GdCu₂O₄ (I4₁/a), neutral gadolinium monovacancy (V_Gd), simulation box of 28 atoms / HISS / net spin moment of the cell: 22 μB / largest spin moment on one atom: 6.951 μB
ScVF₆ (Fm-3m), neutral scandium antisite on the vanadium site (Sc_V), simulation box of 32 atoms / DFT-r2SCAN / net spin moment of the cell: 6 μB / largest spin moment on one atom: 1.641 μB
cesium zirconate (Cmcm), neutral zirconium monovacancy (V_Zr), simulation box of 36 atoms / DFT-r2SCAN / net spin moment of the cell: 4 μB / largest spin moment on one atom: 0.610 μB
MgCd₆Te₇ (R3m), vanadium substitutional on cadmium (site 1 of 6), substitution level 1/18 / BLYP (remark: doubtful: the moment doesn't fit the electron count, so bands are partly filled on this k-mesh) / net spin moment of the cell: 2.871 μB / largest spin moment on one atom: 2.667 μB
Ba₂Ag₂SeTeF₂ (P4mm), neutral hydrogen in an interstitial position (Hᵢ), simulation box of 32 atoms / AM05 / net spin moment of the cell: 1 μB / largest spin moment on one atom: 0.278 μB
CsHS2O7 (P-1), N substituting for O (site 7 of 7), 1 in 28 / DFT-PBEsol / net spin moment of the cell: 1 μB / largest spin moment on one atom: 0.448 μB
Cu₃FeSe₄ (P-43m), neutral selenium monovacancy (V_Se), simulation box of 32 atoms / DFT-HSE06 / net spin moment of the cell: 12.01 μB / largest spin moment on one atom: 3.504 μB
Yb2RuH6 (Fm-3m), neutral Yb vacancy, 36-atom cell / DFT-PBEsol (remark: 4f levels left out; 4f moments left out) / net spin moment of the cell: 2 μB / largest spin moment on one atom: 0.383 μB
CuBS₂ (I-42d), cobalt substitutional on copper (Co_Cu), substitution level 1/8 / DFT-PBEsol / net spin moment of the cell: 2 μB / largest spin moment on one atom: 1.483 μB
Sc₂TiVO₆ (R3), hafnium substitutional on scandium (Hf_Sc) (site 2 of 2), doped with 25% hafnium / DFT-r2SCAN (remark: not the ground state; doubtful: the run may have ended in a false, metastable or unconverged electronic or spin state) / net spin moment of the cell: 7 μB
KCrSeTe (R3m), neutral Te vacancy, 28-atom cell / DFT-PBEsol / net spin moment of the cell: 23 μB / largest spin moment on one atom: 3.342 μB
MoCuAl₂ (P4/mmm), neutral molybdenum monovacancy (V_Mo), simulation box of 32 atoms / HISS (remark: doubtful) / net spin moment of the cell: 4.58 μB